Computed values

crystal; system; method; remark; ionisation energy [eV]
SnZnSe2; 2D sheet, bilayer, 180° twist, Se on top of Se; LDA; doubtful; 6.57
Bi2SeTe2; 2D sheet, bilayer, 180° twist, Te on top of Te; r2SCAN; -; 5.37
ScBiSe2Te; 2D sheet; HSE06; doubtful; 5.16
InSbSe2Te; 2D sheet, parallel bilayer, Te over a deeper Se site of the adjacent layer; RPBE+D3; doubtful; 5.56
GaSe; 2D sheet, 2L, θ = 180°, Se atop Ga; PBE+D3(BJ); -; 5.47
WS2; 2D sheet, parallel-stacked bilayer, S on top of S; r2SCAN+rVV10; -; 5.73
BiSbSTe2; 2D sheet, 2L, parallel, top-layer Te over bottom-layer S; HSE06; doubtful; 6.33
MoS2; 2D sheet; optB88-vdW; -; 6.17
ordered GaTe0.5Se0.5; 2D sheet, 2L, θ = 180°, Te-over-hollow registry; LDA; doubtful; 5.55
BiSbSe2Te; 2D sheet; r2SCAN+D3(BJ); -; 5.76
VS2; 2D sheet; r2SCAN; -; 6.25
WSTe; sheet, two layers, parallel, S over W; LDA; doubtful; 3.52
PtSe2; 2D sheet, two monolayers stacked with a 180° twist, selenium above deeper-lying selenium; LDA; doubtful; 5.10
GeC; 2D sheet, 2L, parallel, top-layer C over bottom-layer Ge; LDA; doubtful; 4.77
MoTe2; 2D sheet, 2L, θ = 180°, Te atop Mo; HSE06; -; 5.15
SnSSe; 2D sheet, 2L, parallel, top-layer Se over bottom-layer S; LDA; doubtful; 6.43
MgI2; 2D sheet, bilayer, 180° twist, I on top of I; HSE06; -; 7.00
PtO2; 2D sheet, bilayer, 180° twist, O on top of O; PBE; -; 6.89
WSSe; 2D sheet, untwisted bilayer, Se facing a hollow of the other layer; r2SCAN; doubtful; 5.78
GeScSbSe4; 2D sheet, bilayer, 180° twist, Se on top of Se; PBE+D3(BJ); doubtful; 4.88
ordered InSe0.5S0.5; 2D sheet, 2L, θ = 180°, Se atop In; LDA; doubtful; 6.24
Zn2AsBr; sheet; PBE+D3(BJ); -; 4.18
InGaSSe; 2D sheet, 2L, θ = 180°, Se atop In; PBE+rVV10L; doubtful; 6.20
ordered GaSe0.5S0.5; 2D sheet, 2L, θ = 180°, S-over-hollow registry; LDA; doubtful; 5.60
WSe2; 2D sheet; PBE; -; 4.99
InS; 2D sheet, bilayer, 180° twist, S on top of S; PBE0@PBE; -; 7.04
GeBi2Te4; 2D sheet; PBEsol; doubtful; 4.66
BiSbSe3; 2D sheet, 2L, parallel, top-layer Se over bottom-layer Sb; PBEsol+D3; doubtful; 5.51
SnS2; 2D sheet, bilayer, 180° twist, S on top of S; PBE+D3(BJ); -; 6.73
WSeTe; 2D sheet, 2L, θ = 180°, Te-over-hollow registry; PBE+D3(BJ); doubtful; 5.25
PbSe; 2D sheet, untwisted bilayer, Pb facing a hollow of the other layer; HSE06@PBE; doubtful; 6.19
Zn2PI; 2D sheet, 2L, parallel, top-layer I over bottom-layer P; PBE+D3(BJ); doubtful; 4.43